Compound & Space group & Functional & Result \\
\hline
Mn(OH)$_{2}$ & No. 164 & r2SCAN+U+rVV10 & single-layer thickness (outermost atoms, center to center) 4.06 Å; strain ε of the layer when freed from the bulk -0.2 %; bulk interlayer spacing 4.59 Å; shortest interlayer contact distance d$_{min}$ 1.98 Å \\
AuSnSe$_{4}$ & No. 12 & r2SCAN+rVV10 & single-layer thickness (outermost atoms, center to center) 3.08 Å; bulk interlayer spacing 5.30 Å; shortest interlayer contact distance d$_{min}$ 2.98 Å \\
Dy$_{2}$Te$_{5}$O$_{13}$ & No. 2 & r2SCAN+rVV10 & single-layer thickness (outermost atoms, center to center) 10.78 Å; bulk interlayer spacing 10.46 Å; shortest interlayer contact distance d$_{min}$ 2.75 Å \\
ZrTe$_{2}$ & No. 164 & r2SCAN+rVV10 & single-layer thickness (outermost atoms, center to center) 3.53 Å; strain ε of the layer when freed from the bulk 0.2 %; bulk interlayer spacing 6.72 Å; shortest interlayer contact distance d$_{min}$ 3.93 Å \\
Nb(HPO$_{3}$)$_{2}$ & No. 2 & r2SCAN+rVV10 & single-layer thickness (outermost atoms, center to center) 6.05 Å; bulk interlayer spacing 5.51 Å; shortest interlayer contact distance d$_{min}$ 2.59 Å \\
Sr$_{7}$CaN$_{3}$ & No. 156 & r2SCAN+rVV10 & single-layer thickness (outermost atoms, center to center) 2.92 Å; strain ε of the layer when freed from the bulk 0.2 %; bulk interlayer spacing 6.77 Å; shortest interlayer contact distance d$_{min}$ 4.45 Å \\
WTe$_{2}$ & No. 11 & r2SCAN+rVV10 & single-layer thickness (outermost atoms, center to center) 4.15 Å; bulk interlayer spacing 7.19 Å; shortest interlayer contact distance d$_{min}$ 4.06 Å \\
SrBr$_{3}$ & No. 59 & r2SCAN+rVV10 & single-layer thickness (outermost atoms, center to center) 6.79 Å; bulk interlayer spacing 9.96 Å; shortest interlayer contact distance d$_{min}$ 3.93 Å \\
AgP$_{3}$Se$_{6}$ & No. 5 & r2SCAN+rVV10 & single-layer thickness (outermost atoms, center to center) 3.70 Å; bulk interlayer spacing 6.71 Å; shortest interlayer contact distance d$_{min}$ 3.83 Å \\
YCl & No. 166 & r2SCAN+rVV10 & single-layer thickness (outermost atoms, center to center) 6.22 Å; strain ε of the layer when freed from the bulk 0.0 %; bulk interlayer spacing 9.20 Å; shortest interlayer contact distance d$_{min}$ 3.69 Å \\
Ca$_{3}$MgN$_{2}$ & No. 12 & r2SCAN+rVV10 & single-layer thickness (outermost atoms, center to center) 3.51 Å; bulk interlayer spacing 6.28 Å; shortest interlayer contact distance d$_{min}$ 4.04 Å \\
Ir$_{2}$S$_{2}$BrCl & No. 25 & r2SCAN+rVV10 & single-layer thickness (outermost atoms, center to center) 5.54 Å; bulk interlayer spacing 7.63 Å; shortest interlayer contact distance d$_{min}$ 3.61 Å \\
BN & No. 187 & r2SCAN+rVV10 & single-layer thickness (outermost atoms, center to center) 0 Å; strain ε of the layer when freed from the bulk 0.0 %; bulk interlayer spacing 3.25 Å; shortest interlayer contact distance d$_{min}$ 3.25 Å \\
Bi$_{2}$O$_{2}$BrCl & No. 99 & r2SCAN+rVV10 & single-layer thickness (outermost atoms, center to center) 5.50 Å; strain ε of the layer when freed from the bulk -0.7 %; bulk interlayer spacing 7.77 Å; shortest interlayer contact distance d$_{min}$ 3.65 Å \\
RbNbOBr4 & C2 & r2SCAN+rVV10 & single-layer thickness (outermost atoms, center to center) 3.62 Å; bulk interlayer spacing 6.22 Å; shortest interlayer contact distance d$_{min}$ 3.71 Å \\
NbHSeS & No. 160 & r2SCAN+rVV10 & single-layer thickness (outermost atoms, center to center) 3.38 Å; strain ε of the layer when freed from the bulk 0.0 %; bulk interlayer spacing 6.50 Å; shortest interlayer contact distance d$_{min}$ 3.68 Å \\
Sn$_{2}$Se$_{3}$ & No. 166 & r2SCAN+rVV10 & single-layer thickness (outermost atoms, center to center) 6.56 Å; strain ε of the layer when freed from the bulk -0.4 %; bulk interlayer spacing 9.39 Å; shortest interlayer contact distance d$_{min}$ 3.66 Å \\
ScSnTe$_{3}$ & No. 11 & r2SCAN+rVV10 & single-layer thickness (outermost atoms, center to center) 7.09 Å; bulk interlayer spacing 10.27 Å; shortest interlayer contact distance d$_{min}$ 3.98 Å \\
LiGeSbF$_{6}$ & No. 143 & r2SCAN+rVV10 & single-layer thickness (outermost atoms, center to center) 3.23 Å; strain ε of the layer when freed from the bulk 0.4 %; bulk interlayer spacing 4.54 Å; shortest interlayer contact distance d$_{min}$ 2.94 Å \\
RbB5O6(OH)4·2H2O & Aea2 & r2SCAN+rVV10 & single-layer thickness (outermost atoms, center to center) 5.68 Å; bulk interlayer spacing 5.45 Å; shortest interlayer contact distance d$_{min}$ 1.68 Å \\
InF & P4/nmm & r2SCAN+rVV10 & single-layer thickness (outermost atoms, center to center) 2.93 Å; strain ε of the layer when freed from the bulk -1.1 %; bulk interlayer spacing 4.87 Å; shortest interlayer contact distance d$_{min}$ 3.41 Å \\
Zr$_{2}$NbSe$_{6}$ & No. 12 & r2SCAN+rVV10 & single-layer thickness (outermost atoms, center to center) 3.23 Å; strain ε of the layer when freed from the bulk 0.0 %; bulk interlayer spacing 6.36 Å; shortest interlayer contact distance d$_{min}$ 3.76 Å \\
C12H22CaO14 & C2 & r2SCAN+rVV10 & single-layer thickness (outermost atoms, center to center) 8.18 Å; bulk interlayer spacing 8.84 Å; shortest interlayer contact distance d$_{min}$ 1.84 Å \\
C$_{32}$H$_{20}$Co$_{2}$N$_{2}$O$_{8}$ & No. 12 & r2SCAN+rVV10 & single-layer thickness (outermost atoms, center to center) 9.80 Å; bulk interlayer spacing 10.14 Å; shortest interlayer contact distance d$_{min}$ 2.09 Å \\
NiVSe$_{4}$ & No. 8 & r2SCAN+rVV10 & single-layer thickness (outermost atoms, center to center) 2.93 Å; bulk interlayer spacing 5.67 Å; shortest interlayer contact distance d$_{min}$ 3.42 Å \\
V$_{2}$O$_{5}$ & No. 11 & r2SCAN+rVV10 & single-layer thickness (outermost atoms, center to center) 7.01 Å; bulk interlayer spacing 7.04 Å; shortest interlayer contact distance d$_{min}$ 2.83 Å \\
CaNi & No. 194 & r2SCAN+rVV10 & single-layer thickness (outermost atoms, center to center) 3.59 Å; strain ε of the layer when freed from the bulk 1.8 %; bulk interlayer spacing 7.32 Å; shortest interlayer contact distance d$_{min}$ 4.20 Å \\
SrCdSbBr & No. 166 & r2SCAN+rVV10 & single-layer thickness (outermost atoms, center to center) 10.89 Å; strain ε of the layer when freed from the bulk -1.2 %; bulk interlayer spacing 13.10 Å; shortest interlayer contact distance d$_{min}$ 3.69 Å \\
In$_{3}$Se$_{4}$ & No. 166 & r2SCAN+rVV10 & single-layer thickness (outermost atoms, center to center) 9.75 Å; strain ε of the layer when freed from the bulk -0.2 %; bulk interlayer spacing 12.75 Å; shortest interlayer contact distance d$_{min}$ 3.80 Å \\
SnGeSe2 & P21/m & r2SCAN+rVV10 & single-layer thickness (outermost atoms, center to center) 2.77 Å; bulk interlayer spacing 5.64 Å; shortest interlayer contact distance d$_{min}$ 3.40 Å \\
C6H14Cl2Na2O9S2 & C2/c & r2SCAN+rVV10 & single-layer thickness (outermost atoms, center to center) 12.16 Å; bulk interlayer spacing 13.43 Å; shortest interlayer contact distance d$_{min}$ 2.97 Å \\
AlS & No. 166 & r2SCAN+rVV10 & single-layer thickness (outermost atoms, center to center) 4.68 Å; strain ε of the layer when freed from the bulk 0.0 %; bulk interlayer spacing 7.92 Å; shortest interlayer contact distance d$_{min}$ 3.85 Å \\